First-principles data

At the r2SCAN meta-GGA level, CaZr2F10 in No. 15 shows a hole mass (at 6° from [10−1]) of 13 m_e and a hole mass (along b) of 28 m_e.
At the r2SCAN meta-GGA level, La6Co2Al in No. 71 shows a width of hyperbolic range of 0.00 eV and a mean interband ε2 from 800 to 2500 nm of 50.
At the r2SCAN meta-GGA level, RhPtGe2 in No. 11 shows a mean interband ε2 from 800 to 2500 nm of 14.
According to r2SCAN meta-GGA, Sr3Ga2Si2 in Immm has a states at the Fermi level per eV per atom of its element (Sr 4d) of 0.35, a states at the Fermi level per eV per atom of its element (Ga 4s) of 0.038, a states at the Fermi level per eV per atom of its element (Ga 4p) of 0.20 and a states at the Fermi level per eV per atom of its element (Si 3p) of 0.14.
According to HSE06 hybrid DFT, InCrBr2Cl in No. 123 has a calculated band gap of 0.00 eV.
According to r2SCAN+rVV10, Cs2MgU2Se6 in C2/m has a nearest neighbours (Mg–Se) of 2.81 Å, a nearest neighbours (U–Se) of 2.83 Å and a nearest neighbours (Cs–Se) of 3.58 Å.
At the r2SCAN meta-GGA level, Y3Co2Sn7 in Cmmm shows a mean Bader charge (Y) of 1.61 e, a mean Bader charge (Co) of -0.66 e and a mean Bader charge (Sn) of -0.50 e.
According to r2SCAN+U, Co2(SeO3)F2 in Pnma has an electron density of states mass of 23 m_e, an effective density of conduction states at 300 K of 2.7e+21 per cm³, a distance to the next conduction band of its spin of 0.00 eV, a hole mass of 18 m_e, a hole density of states mass of 22 m_e and an effective density of valence states at 300 K of 2.6e+21 per cm³.